{"compound": "tetragonal ZnMnCr2", "space_group": "P4mm", "method": "r2SCAN", "density of states at the Fermi energy [per eV per atom]": 0.59}
{"compound": "orthorhombic ReBa2O3N", "space_group": "Cmcm", "method": "r2SCAN", "density of states at the Fermi energy [per eV per atom]": 0.32}
{"compound": "monoclinic Y6CN2S2", "space_group": "C2/m", "method": "r2SCAN", "density of states at the Fermi energy [per eV per atom]": 0.30}
{"compound": "orthorhombic Ni5YP2", "space_group": "Immm", "method": "r2SCAN", "density of states at the Fermi energy [per eV per atom]": 0.72}
{"compound": "MoAl", "space_group": "Fd-3m", "method": "r2SCAN", "density of states at the Fermi energy [per eV per atom]": 0.23}
{"compound": "orthorhombic Pd2GeSi", "space_group": "Pmc21", "method": "r2SCAN", "density of states at the Fermi energy [per eV per atom]": 0.25}
{"compound": "triclinic NiLaC", "space_group": "P-1", "method": "r2SCAN", "density of states at the Fermi energy [per eV per atom]": 0.56}
{"compound": "Sc3Cu4Ge4", "space_group": "Immm", "method": "r2SCAN", "density of states at the Fermi energy [per eV per atom]": 0.20}
{"compound": "orthorhombic Yb2Ge", "space_group": "Pnma", "method": "r2SCAN", "density of states at the Fermi energy [per eV per atom]": 0.42}
{"compound": "rhombohedral AlZn2Mg4", "space_group": "R-3m", "method": "r2SCAN", "density of states at the Fermi energy [per eV per atom]": 0.37}
{"compound": "tetragonal GaPd6Te", "space_group": "P4/mmm", "method": "r2SCAN", "density of states at the Fermi energy [per eV per atom]": 0.48}
{"compound": "ScMg3Co8", "space_group": "P3m1", "method": "r2SCAN", "density of states at the Fermi energy [per eV per atom]": 0.73}
{"compound": "orthorhombic Zn5CuY2", "space_group": "Cmcm", "method": "r2SCAN", "density of states at the Fermi energy [per eV per atom]": 0.49}
{"compound": "cubic Pu4KCl12", "space_group": "Im-3", "method": "r2SCAN+U", "density of states at the Fermi energy [per eV per atom]": 0.59}
{"compound": "monoclinic RuMnSb6", "space_group": "C2/m", "method": "r2SCAN+rVV10", "density of states at the Fermi energy [per eV per atom]": 0.035}
{"compound": "tetragonal Ni4Zr5P4", "space_group": "I4/m", "method": "r2SCAN", "density of states at the Fermi energy [per eV per atom]": 0.65}